compound & system & method & remark & result \\
\hline
clean W(110) & reaction [C5H14NSi]* + HfCl4 → Cl* + [C5H14NSi]HfCl3* at a full inhibitor layer of (dimethylamino)trimethylsilane (bound by SiMe3(NMe2) → SiC5H14N* + ½ H2; 2.0 per nm²), cell footprint 1.48 nm², gas pressure set to 10 Pa & transition-state theory on rev-vdW-DF2//r2SCAN+rVV10 & not checked against measurements; from a constrained structure, not a true saddle; the top may be a constrained point on the way into the layer; with estimated vibrations & base-10 logarithm of the unimolecular rate constant from the adsorbed state in s⁻¹ at 250 °C 4.5 \\
amorphous InGaZnO4 of low density (5.53 g/cm³) & O atom (bonded to 2 In and 2 Ga; 3.70 Å from the defect) at interstitial H (charge -1; as H on metal; nearest metals Ga at 1.6 Å, Zn at 2.0 Å, Ga at 2.6 Å, Zn at 3.1 Å and In at 3.2 Å) & r2SCAN meta-GGA & not checked against measurements; a learned potential made the glass; usually not the lowest form at this charge; without the cell's charged background, about 0.2 eV higher per unit of positive charge; with the core hole its sign may differ & ΔE_B(O 1s, initial state) with respect to the pristine-film O average -0.56 eV; initial-state O 1s core-level binding energy shift relative to the same atom in the defect-free structure -0.23 eV \\